Computed values

| crystal | symmetry | system | method | remark | result |
|---|---|---|---|---|---|
| MnFeNi2 | Pmmm | +1.6% biaxial strain in the (001) plane | MEAM (force field) | not the ground state | energy relative to the unstrained cell 5.405 meV/atom; mean in-plane stress, positive in tension 4.594 GPa |
| HfPt2SSe5 | - | sheet, +2% uniaxial strain along a shortest lattice vector, other dimensions held | PBE | - | energy relative to the unstrained cell 3.331 meV/atom; uniaxial stress, positive in tension 1.476 N/m |
| orthorhombic Hf2Ti7 | Amm2 | +3% uniaxial strain along [100] | PET-OMat-S (machine-learned potential) | - | energy relative to the unstrained cell 10.27 meV/atom; uniaxial stress, positive in tension 5.827 GPa |
| orthorhombic In4PAs3 | Pmm2 | +2.4% biaxial strain in the (001) plane | PET-OMat-S (machine-learned potential) | - | energy relative to the unstrained cell 7.156 meV/atom; mean in-plane stress, positive in tension 1.628 GPa |
| Ge5Si | P3m1 | +1.5% biaxial strain in the (11-20) plane | PBE | - | energy relative to the unstrained cell 4.619 meV/atom; mean in-plane stress, positive in tension 2.064 GPa |
| orthorhombic Pt5NiGe3Si | Amm2 | +1.5% shear strain between [010] and [100] | MACE-MPA-0 (machine-learned potential) | - | energy relative to the unstrained cell 0.511 meV/atom; shear stress 0.697 GPa |
| SiC3 | P-4m2 | +3% biaxial strain in the (001) plane | PBEsol | - | energy relative to the unstrained cell 25.28 meV/atom; mean in-plane stress, positive in tension 16.61 GPa |
| trigonal GaAl2PAs2 | P3m1 | -1% uniaxial strain along [0001] | SevenNet-l3i5 (machine-learned potential) | - | energy relative to the unstrained cell 0.790 meV/atom; uniaxial stress, positive in tension -1.116 GPa |
| monoclinic Hf5SnN6 | C2/m | -1.2% biaxial strain in the (010) plane | MACE-MPA-0 (machine-learned potential) | - | energy relative to the unstrained cell 2.851 meV/atom; mean in-plane stress, positive in tension -3.244 GPa |
| PbBiO2Cl | Cmcm | -2% biaxial strain in the (100) plane | PBE | - | energy relative to the unstrained cell 5.535 meV/atom; mean in-plane stress, positive in tension -2.216 GPa |
| sulvanite Cu3NbS4 | P-43m | +1% uniaxial strain along [001] | r²SCAN | - | energy relative to the unstrained cell 0.508 meV/atom; uniaxial stress, positive in tension 0.959 GPa |
| cubic Rb3Bi | Fm-3m | +0.8% uniaxial strain along [110] | PBEsol | - | energy relative to the unstrained cell 0.096 meV/atom; uniaxial stress, positive in tension 0.099 GPa |
| rhombohedral barium metatitanate | R3m | +2.4% biaxial strain in the (0001) plane, other dimensions held | rigid-ion Morse (force field) | doubtful | energy relative to the unstrained cell 17.71 meV/atom; mean in-plane stress, positive in tension 8.714 GPa |
| trigonal ZrTiS4 | P-3m1 | +1% biaxial strain in the (0001) plane | LDA | - | energy relative to the unstrained cell 1.804 meV/atom; mean in-plane stress, positive in tension 1.632 GPa |
| Ga5AlN6 | R3 | -2.4% biaxial strain in the (0001) plane | GFN1-xTB (tight binding) | - | energy relative to the unstrained cell 10.35 meV/atom; mean in-plane stress, positive in tension -5.574 GPa |
| orthorhombic ZrTi3O8 | C222 | -1.2% biaxial strain in the (100) plane | PET-OMat-S (machine-learned potential) | - | energy relative to the unstrained cell 2.218 meV/atom; mean in-plane stress, positive in tension -2.398 GPa |
| FeTaSe4 | - | sheet, +1.2% uniaxial strain along a shortest lattice vector | PET-MAD-S 1.6 (machine-learned potential) | - | energy relative to the unstrained cell 0.935 meV/atom; uniaxial stress, positive in tension 0.778 N/m |
| cubic MoW3 | Fm-3m | +2% biaxial strain in the (001) plane | PBEsol | - | energy relative to the unstrained cell 19.87 meV/atom; mean in-plane stress, positive in tension 10.81 GPa |
| Ga6PN5 | P31m | +1.5% biaxial strain in the (0001) plane, other dimensions held | GFN1-xTB (tight binding) | - | energy relative to the unstrained cell 4.288 meV/atom; mean in-plane stress, positive in tension 3.049 GPa |
| orthorhombic K4NaAgCl6 | Cmmm | +3.38% shear strain between [010] and [001] | MACE-MPA-0+D3(BJ) (machine-learned potential) | - | energy relative to the unstrained cell 0.624 meV/atom; shear stress 0.216 GPa |
| monoclinic CaMnO2 | C2/m | -1.6% biaxial strain in the (001) plane | PET-OMat-S (machine-learned potential) | - | energy relative to the unstrained cell 5.082 meV/atom; mean in-plane stress, positive in tension -4.089 GPa |
| tetragonal ScAlN2 | P4/mmm | -2.4% biaxial strain in the (100) plane | revPBE | - | energy relative to the unstrained cell 19.37 meV/atom; mean in-plane stress, positive in tension -13.09 GPa |
| monoclinic CoPtNi2Si4 | P21/m | +1.6% biaxial strain in the (001) plane | GFN1-xTB (tight binding) | doubtful: it relaxed to a cell whose proportions differ from the given one's by over 8% | energy relative to the unstrained cell 3.629 meV/atom; mean in-plane stress, positive in tension 2.534 GPa |
| cubic barium zirconium oxide | Pm-3m | -1.5% biaxial strain in the (001) plane | CHGNet 0.3.0+D3(BJ) (machine-learned potential) | - | energy relative to the unstrained cell 7.068 meV/atom; mean in-plane stress, positive in tension -5.124 GPa |
| SC16 gallium monoarsenide | - | +3% biaxial strain in the (111) plane, other dimensions held | LDA | - | energy relative to the unstrained cell 18.94 meV/atom; mean in-plane stress, positive in tension 4.630 GPa |
| orthorhombic chromium dichloride (CrCl2) | Pnn2 | -0.8% biaxial strain in the (001) plane | SevenNet-0 (machine-learned potential) | - | energy relative to the unstrained cell 0.392 meV/atom; mean in-plane stress, positive in tension -0.310 GPa |
| AlSiGeTaO8 | I-4m2 | +1% biaxial strain in the (001) plane | PET-OMat-S (machine-learned potential) | - | energy relative to the unstrained cell 2.548 meV/atom; mean in-plane stress, positive in tension 3.869 GPa |
| Ga2NAs | P3m1 | +1% uniaxial strain along [11-20] | MACE-MPA-0 (machine-learned potential) | - | energy relative to the unstrained cell 0.373 meV/atom; uniaxial stress, positive in tension 0.700 GPa |
| W3Mo2Si10 | Fmmm | +4.5% uniaxial strain along [100] | PET-MAD-S 1.6 (machine-learned potential) | - | energy relative to the unstrained cell 33.28 meV/atom; uniaxial stress, positive in tension 16.88 GPa |
| Sb8Se3Te | P3m1 | -2.4% biaxial strain in the (0001) plane | PBEsol | - | energy relative to the unstrained cell 7.490 meV/atom; mean in-plane stress, positive in tension -1.874 GPa |
| monoclinic TaNb3As2P2 | Cm | -1% biaxial strain in the (001) plane | PET-OMat-S (machine-learned potential) | - | energy relative to the unstrained cell 2.667 meV/atom; mean in-plane stress, positive in tension -2.596 GPa |
| tetragonal TiAuCu2 | P4/mmm | -1% biaxial strain in the (001) plane | MACE-MPA-0 (machine-learned potential) | - | energy relative to the unstrained cell 0.932 meV/atom; mean in-plane stress, positive in tension -1.002 GPa |